Simulation summary

We ran PBEsol ΔSCF on r²SCAN+rVV10 geometries on a C atom (in C5H9O2; bonded to 4 C) of reacted tBuCOOH (split into C5H9O2 (on Hf) and H (on O)) on amorphous HfO2 surface at a coverage of 6.7 OH per nm² (adsorbed at an areal density of 0.84/nm²) (remark: not checked against measurements; one small patch, and a learned potential made the glass; other products may be lower) and found that its core-level C 1s binding-energy shift (relative to C bonded to 4 C in gaseous tBuCOOH) is -1.13 eV.